Simulation summary

Crystal  System  Method  IAO charge on Ge [e]  Mean intrinsic atomic orbital charge per acetate ligand [e]  Mean IAO partial charge on the OH ligands [e]  Highest IAO charge on any H atom [e]
aqueous species Ge(C2H3O2)2(OH)3⁻  trigonal bipyramidal, singlet, ligand bound by 2 carboxyl O; ligand, in any protonation state: acetate  ωB97M-V/SMD//B3LYP-D4 with no outer waters  1.71  -0.61  -0.50  0.406